Simulation summary

Si-C bond breaking in the Si(OH)F2-CH2SiH3 model cluster for SiC or SiCO (etch species: HF2⁻, solvent: water), with 3 extra explicit water molecules and 1 M etchant, via an associative route by DLPNO-CCSD(T)/CBS//B3LYP-D4 plus ωB97M-V/SMD solvation (remark: this method missed its lab check; the change with temperature is unreliable; B3LYP-D4 and ωB97M-V disagree, so the saddle may be misplaced) => log₁₀(k_TST/s⁻¹) per bond (80 °C, [etchant] = 1 M) -5.5
bare TiN(100), reaction [C4H9O3P]H* + MoCl5 → [C4H9O3P]MoCl4* + HCl at a full inhibitor layer of butylphosphonic acid (bound by BuPO3H2 → PC4H10O3* + ½ H2; 5.6 per nm²), less one molecule per cell,, 1.78 nm² cell by optB88-vdW//r²SCAN+rVV10 (remark: not checked against measurements; an unconfirmed saddle) => ΔE_TS (vs. separated reactants) -0.35 eV
one W atom on free-standing monolayer 1H-WS2 with two neighbouring S vacancies in the upper face by rev-vdW-DF2 on r²SCAN+rVV10 geometries (remark: the same calculation in r2SCAN+rVV10 missed its lab check) => −ΔE_ads at the most stable site, relative to the free atom 5.90 eV, energy of the transition state for crossing the sheet, with the free atom as zero -2.54 eV, energy at the most stable site relative to an adatom on the pristine sheet -4.28 eV, relative energy of the pass-through transition state (zero: adatom on pristine sheet) -0.92 eV
SiO2/Si(110) interface, Si atom (bonded to 3 Si at 2.35 to 2.42 Å; 2.1 Å from the defect's centre; 4.9 Å into the Si from the interface) at a Si vacancy (charge -2; 4.8 Å into the Si from the interface) in a stack by PBEsol ΔSCF on HSE06 geometries (remark: atoms' shifts narrowly missed their lab check; one small model of the interface; the frozen core made Si's shifts 12% too large in test molecules) => Si 2p binding energy minus its mean over interior atoms of the silicon without the defect -0.86 eV, initial-state contribution to the Si 2p core-level shift relative to the mean line position inside the defect-free Si -0.71 eV, final-state component of the Si 2p CLS (vs. defect-free Si interior average) -0.15 eV
antipolar orthorhombic Pbca HfO2 with a silicon cation fraction of 6.25%, on a (001) polar-phase template at -3% epitaxial strain, in its own energetically favored orientation, one Hf30Si2O64 quasirandom configuration by DFT-r2SCAN (remark: not checked against measurements) => smallest of the three pseudocubic lattice parameters 4.847 angstrom, intermediate pseudocubic lattice constant 5.139 angstrom, maximum pseudocubic lattice parameter 5.220 angstrom
gas-phase reaction FeCpMe(CO)2 → FeMe(CO)2 + Cp by PBE0-D3(BJ) (remark: not checked against measurements; a ground state's spin is unsure) => bond-breaking enthalpy at 298 K 332.3 kJ/mol, ΔrS(298 K, 1 bar) 260 J/(mol K)
monoclinic ZrO2 (P21/c), interstitial O, charge +1, spin 1/2, about C1 symmetry, nucleus: Zr with 8 O at 2.07 to 2.59 Å, 2.59 Å from the atom with the most spin by DFT-HSE06 (remark: this charge is never the stable one; the isotropic part lacks core polarization) => ⁹¹Zr dipolar hyperfine term T (A∥ = a_iso + 2T) 0.08 MHz
aqueous cleavage of the In-O bond of In(OH)2(H2O)-OSn(OH)3 (a cluster model of an oxide of In, Ga, Zn or Sn, such as IGZO or ITO) by oxalic acid, 3 additional explicit waters, etchant concentration 1 mol/L, via initial coordination of the entering group to the metal by r²SCAN-D4/SMD//B3LYP-D4 (remark: this method missed its lab check; no saddle was found, so a constrained structure stands in for it; includes the metal's uptake of water; the metal may hold too few waters; forms with a further bridge, which can be much lower, were left out) => G_rel(TS2) at 25 °C (In–O bond making, isolated reactants = 0) -23.2 kJ/mol
Si (Fd-3m, #227), zinc interstitial at the extrinsic Frank partial, Burgers vector 1/3⟨111⟩, line along ⟨110⟩, fault plane (111), core structure: 5/7 ring, with every atom fourfold, one defect per 15.4 Å of line by DFT-r2SCAN (remark: not checked against measurements) => charge transition level ε(+2/+1) in the bulk, relative to the VBM 0.03 eV, charge transition level ε(+1/0) in the bulk, relative to the VBM 0.40 eV
α-Al2O3, substitutional C impurity at the O site (C_O), charge +3, spin 1/2, about C1 symmetry, nucleus: C with 2 O at 1.41 to 1.43 Å and 2 Al at 2.16 to 2.18 Å, part of the defect and with the most spin by r²SCAN on HSE06 geometries => site spin magnetisation (Voronoi-cell integration) 0.615 electrons
Mo (Im-3m, #229), substrate-free layer, 0.89 nm thick, parallel to the (110) plane, 4 ML, T = 300 K, I ∥ [1-1-1] by DFT-r2SCAN (remark: not checked against measurements) => width-normalised ballistic conductance for a chemical potential shift of -0.2 eV 17.4 G₀/nm, width-normalised ballistic conductance for a chemical potential shift of -0.1 eV 18.0 G₀/nm, width-normalised ballistic conductance for a chemical potential shift of +0.1 eV 19.0 G₀/nm, width-normalised ballistic conductance for a chemical potential shift of +0.2 eV 20.5 G₀/nm
dissociation of adsorbed SiCl2I into adsorbed SiCl2 and I on Mo/Si-terminated tetragonal MoSi2(110) by harmonic transition-state theory on RPBE//rev-vdW-DF2 => log10 of the forward rate constant in s⁻¹ at 200 °C 13.0, log10 of the forward rate constant in s⁻¹ at 300 °C 13.1, log10 of the forward rate constant in s⁻¹ at 400 °C 13.1, log₁₀(k_−1/s⁻¹), reverse step, per site with θ = 1 for each reacting adsorbate, T = 300 °C 11.6
amorphous InGaZnO4 cooled from the melt at 3 K/ps, O atom (bonded to 2 In, 1 Ga and 1 Zn; 2.98 Å from the defect) at an O vacancy holding one H (charge +1; as H on metal; the missing O was bonded to 1 In, 1 Ga and 1 Zn; nearest metals In at 1.7 Å, Ga at 2.1 Å, Zn at 2.2 Å, Zn at 2.8 Å and Ga at 3.0 Å) by HSE06 on r²SCAN geometries (remark: such values missed their lab check; a learned potential made the glass) => C_Q(¹⁷O) 3.73 MHz
surface decomposition of SiH2I2* to SiH2I* + I* on the Si termination of TiSi2(111) in the C54 phase by harmonic transition-state theory on optB88-vdW//rev-vdW-DF2 (remark: the same calculation in rev-vdW-DF2 missed its lab check on barriers; a pose with a barely broken bond is lower; it probably has a faster way to split) => log10 of the forward rate constant in s⁻¹ at 200 °C 8.4, log10 of the forward rate constant in s⁻¹ at 300 °C 9.2, log10 of the forward rate constant in s⁻¹ at 400 °C 9.7
Se–Nb pair (neutral atoms, isolated), state: lowest found, energy reference: free atoms by scalar-relativistic CCSD(T) (remark: not checked against measurements) => pair potential V(r) at r = 0.9 Å 260.0 eV, pair potential V(r) at r = 1 Å 169.1 eV, pair potential V(r) at r = 1.1 Å 110.6 eV, pair potential V(r) at r = 1.3 Å 46.53 eV, pair potential V(r) at r = 1.4 Å 28.92 eV, pair potential V(r) at r = 1.5 Å 16.98 eV
α-quartz SiO2 (P3221), Ge on Si's site next to P on Si's site, charge 0, spin 1/2, about C1 symmetry, nucleus: Si with 4 O at 1.60 to 1.62 Å, 3.15 Å from the atom with the most spin by DFT-HSE06 (remark: this charge is never the stable one; the isotropic part lacks core polarization) => isotropic hyperfine constant a(²⁹Si) -15.7 MHz, anisotropic ²⁹Si hyperfine constant b (A∥ = a + 2b) -1.21 MHz
(CH3)3CN bound to the (001) face of β-Mo2N terminated by both molybdenum and nitrogen by optB88-vdW//rev-vdW-DF2 (remark: the same calculation in rev-vdW-DF2 missed its lab check) => E_f [CH4(g)/NH3(g)/H2(g) reference] 1.28 eV
4H-SiC (P63mc) with Sn on 6.25% of the Si sites (3.0×10²¹ cm⁻³), periodic array of neutral dopants, site beside 4 C (hexagonal), at the undoped r2SCAN lattice, site symmetry 3m, no spin-orbit coupling by HSE06 on r²SCAN geometries (remark: not checked against measurements; another form is close in energy, and other methods may prefer it) => ratio of doped to pristine conduction band velocity where E_F would lie with one electron per dopant, corrected for the array's zone folding 0.96, unfolded CB spectral weight at E_F assuming 1 e⁻ per dopant 95 %, contribution of tin orbitals to the conduction band at the hypothetical Fermi surface for one electron per dopant 3.5 %, fraction of the conduction band on the replaced host atom prior to doping, at the filling level for one electron per dopant 4.5 %
Al1 Mo3 (Pm-3n, #223), C interstitial (C_i) by RPBE (remark: not checked against measurements) => ΔE_f relative to the most stable C site (Mo-rich limit set by E_f = 0 for a native defect) 0.00 eV, ΔE_f relative to the most stable C site (Al-rich limit set by E_f = 0 for a native defect) 0.00 eV, defect formation energy relative to the lowest-energy C site, with chemical potentials halfway between their extremes 0.00 eV
uncovered W(100) substrate, one impact of a neutral 8 eV He atom, 0° off-normal, 0 K slab, initial line of flight 1.08 Å from W in the top layer and 1.44 Å from W at z = 1.5 Å, depth z positive into the slab from the outermost host atom by r²SCAN molecular dynamics (remark: one trajectory, not a mean) => slab kinetic energy at 0.7 fs 0.00 eV, slab kinetic energy at 4 fs 0.00 eV, slab kinetic energy at 7.3 fs 0.00 eV, slab kinetic energy at 10.7 fs 0.00 eV, slab kinetic energy at 14.7 fs 0.04 eV, slab kinetic energy at 19.2 fs 0.16 eV
Ga–Br pair (neutral atoms, isolated), lowest electronic state found, unrestricted calculation by scalar-relativistic r²SCAN => ⟨S²⟩(R = 2 Å) 0.00
SiH3(NMe2) adsorbed on bare Cu2O(111), coverage 0.81 per nm², reacted: split into SiC2H8N (on Cu and O) and H (on Cu), 1 Si-H bond opened by rev-vdW-DF2//r²SCAN+rVV10 (remark: not checked against measurements; other products may be lower) => reactive adsorption energy relative to the gas-phase molecule (negative = exothermic) -2.42 eV
gaseous SeCl2, name: selenium dichloride by ωB97M-V//ωB97X-D3(BJ) => Se 4p contribution to the orbital from which the electron is removed in vertical ionisation 70 %, Cl 3p contribution to the orbital from which the electron is removed in vertical ionisation 29 %, root-mean-square orbital radius r_rms of the electron removed by vertical ionization 1.7 angstrom
Li–Co pair (neutral atoms, isolated), collision: head-on, energy: CM frame, electronic state: lowest found by scalar-relativistic ωB97M-V (remark: not checked against measurements) => r_min at 1 eV 1.533 angstrom, r_min at 3 eV 1.333 angstrom, r_min at 10 eV 1.055 angstrom, r_min at 30 eV 0.829 angstrom, r_min at 100 eV 0.606 angstrom, r_min at 300 eV 0.4159 angstrom